DFT results

Al9 Co2 Na1(11-20) surface (#191), spin-restricted / r²SCAN / work function: 4.05 eV
Nb3Al2C (P4132), (211) surface / r²SCAN / work function: 3.78 eV
As1 Au3 Ca2(001) surface (#64) / r²SCAN / work function: 2.07 eV
Ca2 Cu1 Pd3(20-25) surface (#166) / r²SCAN / work function: 3.23 eV
Al3 Ru1 Th2(11-22) surface (#194) / r²SCAN / work function: 3.41 eV
ScZrN2 (P63/mmc), (10-10) surface / r²SCAN / work function: 3.29 eV
Al2 Fe3 Ge1(10-12) surface (#164) / r²SCAN / work function: 4.41 eV
Rh3 Sr1 Zn2(21-31) surface (#191) / r2SCAN+rVV10 / work function: 3.98 eV
Sm2Cd3Sn3 (Pmmm), (112) surface / r2SCAN+rVV10 / work function: 4.01 eV
Ba2 Si1 Zn3(012) surface (#69) / r²SCAN / work function: 2.75 eV
MgTi2Rh3 (P4/mmm), (001) surface, another cut / r²SCAN / work function: 3.35 eV
Au2 Mg3 Zn1(10-11) surface (#164) / r²SCAN / work function: 3.84 eV